formula, space group, case, method, result
Cd2Mg2Te5Zn, Imm2, -, PBEsol, calculated E_gap 1.29 eV
Fr2K6SeTe3, Fmm2, -, r2SCAN, hole eff. mass (directional harmonic avg.) 1.807 m0
Al3PAsSb, Cm, -, TPSSh, calculated minimum direct energy gap 1.473 eV
BaLaTe2, R-3m, -1% biaxial strain in the (0001) plane, HSEsol+SOC, mean atomic volume 36.3 A^3/atom